Crystal  Case  Method  Remark  Binding energy (positive if bound) relative to interstitial F 5.1 Å into the amorphous InGaZnO4, Fermi level at the VBM of amorphous InGaZnO4 [eV]  F binding energy relative to interstitial F 5.1 Å into a-InGaZnO4, positive if bound, EF at midgap of a-InGaZnO4 [eV]  F dissociation energy to interstitial F 5.1 Å into a-InGaZnO4, EF at the CBM of a-InGaZnO4 [eV]
an O vacancy with added F near the interface of amorphous SiO2 on amorphous InGaZnO4  6.4 Å into the amorphous InGaZnO4 from interface 1  HSE06  one site in one model; a nearby site is lower; a lower state of another sort isn't counted; a lower structure may be missing; not checked against measurements  -0.85  1.77  2.18